Computed values

## NiAl (nickel monoaluminide) (space group Pm-3m), Ge substituting for Al (Ge_Al)
RPBE results
remark: not checked against measurements
formation energy relative to the most stable Ge site in the extreme Ni-rich limit, where a native defect has zero formation energy: 0.00 eV
formation energy relative to the most stable Ge site in the extreme Al-rich limit, where a native defect has zero formation energy: 0.00 eV
formation energy above that of the most favorable Ge site, for chemical potentials at the middle of their allowed range: 0.00 eV

## Ni2Si (dinickel silicide) (space group Pnma), Ge substituting for Ni (Ge_Ni), Ni 4c site with nearest-neighbor Si at 2.32 Å
PBEsol results
remark: not checked against measurements
formation energy relative to the most stable Ge site in the extreme Ni-rich limit, where a native defect has zero formation energy: 3.29 eV
formation energy relative to the most stable Ge site in the extreme Si-rich limit, where a native defect has zero formation energy: 0.03 eV
formation energy above that of the most favorable Ge site, for chemical potentials at the middle of their allowed range: 1.66 eV